[r2SCAN meta-GGA] WGe2 contact on Si(111): interfacial energy γ = 0.998 J m⁻²
[r2SCAN meta-GGA] HfGe2 contact on GaSb(001): interfacial energy γ = 0.676 J m⁻²
[r2SCAN meta-GGA] HfSi2 on ZnTe(110): interfacial energy γ = 0.661 J m⁻²
[r2SCAN meta-GGA] Cd contact on Ge(111): interfacial energy γ = 0.530 J m⁻²